Within PBEsol, the Ti-Ru compound Ti₂Ru (space group I4/mmm) is found to have an electron-phonon-coupling-weighted log-average phonon energy of 24.2 meV, a London magnetic penetration depth of the defect-free crystal of 50 nm, a ξ0 (clean limit) of 769 nm and a product λ⟨ω²⟩ of EPC constant and mean square phonon frequency of 279 meV². the Mo-Be-Ga compound MoBeGa₂ (space group I4/mmm) was studied in r2SCAN, where its electron-phonon-coupling-weighted log-average phonon energy equals 34.0 meV and its r2SCAN product λ⟨ω²⟩ of EPC constant and mean square phonon frequency equals 86 meV². the Cu-Be compound CuBe₄ (space group P-3m1) was studied in r2SCAN, where its electron-phonon-coupling-weighted log-average phonon energy equals 37.9 meV, its defect-free London length λL with the r2SCAN functional equals 36 nm, its ξ0 (clean limit, r2SCAN) equals 2865 nm and its r2SCAN product λ⟨ω²⟩ of EPC constant and mean square phonon frequency equals 851 meV². Within PBEsol, BaSr2Ca (space group P4/mmm) is found to have an electron-phonon-coupling-weighted log-average phonon energy of 5.1 meV and a product λ⟨ω²⟩ of EPC constant and mean square phonon frequency of 9 meV². Within PBEsol, CuTeSe (space group Pmn2₁) is found to have an electron-phonon-coupling-weighted log-average phonon energy of 9.1 meV, a London magnetic penetration depth of the defect-free crystal of 55 nm, a ξ0 (clean limit) of 324 nm, a Fermi-surface variation of the superconducting energy gap Δ of 52 % and a product λ⟨ω²⟩ of EPC constant and mean square phonon frequency of 81 meV². Na₄HgTlSb (sodium mercury thallium antimonide) (space group R3m) was studied in PBEsol, where its electron-phonon-coupling-weighted log-average phonon energy equals 4.4 meV, its London magnetic penetration depth of the defect-free crystal equals 86 nm, its ξ0 (clean limit) equals 529 nm and its product λ⟨ω²⟩ of EPC constant and mean square phonon frequency equals 33 meV². Within PBEsol, La2TeI2 (space group R-3m) is found to have an electron-phonon-coupling-weighted log-average phonon energy of 7.3 meV, a London magnetic penetration depth of the defect-free crystal of 85 nm, a ξ0 (clean limit) of 3194 nm and a product λ⟨ω²⟩ of EPC constant and mean square phonon frequency of 39 meV². Within PBEsol, LiGe (lithium germanide) (space group P4/mmm) is found to have an electron-phonon-coupling-weighted log-average phonon energy of 15.9 meV, a London magnetic penetration depth of the defect-free crystal of 27 nm, a ξ0 (clean limit) of 294 nm, a Fermi-surface variation of the superconducting energy gap Δ of 52 % and a product λ⟨ω²⟩ of EPC constant and mean square phonon frequency of 255 meV². Within PBEsol, Li2PtGa (space group F-43m) is found to have an electron-phonon-coupling-weighted log-average phonon energy of 13.2 meV, a London magnetic penetration depth of the defect-free crystal of 31 nm, a ξ0 (clean limit) of 3379 nm and a product λ⟨ω²⟩ of EPC constant and mean square phonon frequency of 213 meV². Within PBEsol, Ti₂NH₂ (space group P-3m1) is found to have an electron-phonon-coupling-weighted log-average phonon energy of 41.5 meV, a London magnetic penetration depth of the defect-free crystal of 40 nm, a ξ0 (clean limit) of 866 nm and a product λ⟨ω²⟩ of EPC constant and mean square phonon frequency of 1507 meV². Within PBEsol, the Y-Pt compound YPt₂ (space group Fd-3m) is found to have an electron-phonon-coupling-weighted log-average phonon energy of 5.8 meV, a London magnetic penetration depth of the defect-free crystal of 67 nm, a ξ0 (clean limit) of 485 nm, a Fermi-surface variation of the superconducting energy gap Δ of 102 % and a product λ⟨ω²⟩ of EPC constant and mean square phonon frequency of 57 meV². Ru₂ZnB (ruthenium zinc boride) (space group Amm2) was studied in r2SCAN, where its electron-phonon-coupling-weighted log-average phonon energy equals 19.3 meV and its r2SCAN product λ⟨ω²⟩ of EPC constant and mean square phonon frequency equals 179 meV². MgPb₂H (magnesium lead hydride) (space group P4/nmm) was studied in PBEsol, where its electron-phonon-coupling-weighted log-average phonon energy equals 6.5 meV, its London magnetic penetration depth of the defect-free crystal equals 43 nm, its ξ0 (clean limit) equals 86 nm, its Fermi-surface variation of the superconducting energy gap Δ equals 34 % and its product λ⟨ω²⟩ of EPC constant and mean square phonon frequency equals 873 meV². L10 AgAu (space group P4/mmm) was studied in PBEsol, where its electron-phonon-coupling-weighted log-average phonon energy equals 10.6 meV and its product λ⟨ω²⟩ of EPC constant and mean square phonon frequency equals 22 meV². Within PBEsol, the Ba-Mg-Hg compound BaMgHg (space group P4/nmm) is found to have an electron-phonon-coupling-weighted log-average phonon energy of 6.8 meV, a London magnetic penetration depth of the defect-free crystal of 60 nm, a ξ0 (clean limit) of 1647 nm and a product λ⟨ω²⟩ of EPC constant and mean square phonon frequency of 51 meV². the La-Pt-Zn compound La₄PtZn (space group Pmn2₁) was studied in PBEsol, where its electron-phonon-coupling-weighted log-average phonon energy equals 6.0 meV, its London magnetic penetration depth of the defect-free crystal equals 118 nm, its ξ0 (clean limit) equals 28 nm, its Fermi-surface variation of the superconducting energy gap Δ equals 12 % and its product λ⟨ω²⟩ of EPC constant and mean square phonon frequency equals 68 meV². ScGe₂ (scandium germanide) (space group Cmcm) was studied in r2SCAN, where its electron-phonon-coupling-weighted log-average phonon energy equals 16.7 meV, its defect-free London length λL with the r2SCAN functional equals 43 nm, its ξ0 (clean limit, r2SCAN) equals 584 nm, its superconducting gap variation over the Fermi surface (r2SCAN) equals 43 % and its r2SCAN product λ⟨ω²⟩ of EPC constant and mean square phonon frequency equals 186 meV². LiCuAs (lithium copper arsenide) (space group F-43m) was studied in PBEsol, where its electron-phonon-coupling-weighted log-average phonon energy equals 16.0 meV, its London magnetic penetration depth of the defect-free crystal equals 38 nm, its ξ0 (clean limit) equals 2729 nm, its product λ⟨ω²⟩ of EPC constant and mean square phonon frequency equals 205 meV² and its superconducting thermodynamic critical field Bc at T = 0 K equals 2 mT. Ti2NH (space group R-3m) was studied in PBEsol, where its electron-phonon-coupling-weighted log-average phonon energy equals 34.8 meV and its product λ⟨ω²⟩ of EPC constant and mean square phonon frequency equals 696 meV². the La-Zn-Al compound LaZn₂Al₂ (space group I4/mmm) was studied in PBEsol, where its electron-phonon-coupling-weighted log-average phonon energy equals 16.3 meV and its product λ⟨ω²⟩ of EPC constant and mean square phonon frequency equals 111 meV². Within PBEsol, the La-Th compound La₃Th (space group P4/mmm) is found to have an electron-phonon-coupling-weighted log-average phonon energy of 6.8 meV, a London magnetic penetration depth of the defect-free crystal of 70 nm, a ξ0 (clean limit) of 13 nm, a Fermi-surface variation of the superconducting energy gap Δ of 26 % and a product λ⟨ω²⟩ of EPC constant and mean square phonon frequency of 102 meV². C15 HfW2 (space group Fd-3m) was studied in PBEsol, where its electron-phonon-coupling-weighted log-average phonon energy equals 16.4 meV and its product λ⟨ω²⟩ of EPC constant and mean square phonon frequency equals 69 meV². the Mo-Cu-Ga compound MoCu₂Ga₄ (space group I4/mmm) was studied in PBEsol, where its electron-phonon-coupling-weighted log-average phonon energy equals 14.8 meV, its London magnetic penetration depth of the defect-free crystal equals 47 nm, its ξ0 (clean limit) equals 3868 nm and its product λ⟨ω²⟩ of EPC constant and mean square phonon frequency equals 121 meV². Within PBEsol, Y2BeGe2 (space group P4/mbm) is found to have an electron-phonon-coupling-weighted log-average phonon energy of 18.6 meV, a London magnetic penetration depth of the defect-free crystal of 83 nm, a ξ0 (clean limit) of 3196 nm and a product λ⟨ω²⟩ of EPC constant and mean square phonon frequency of 181 meV².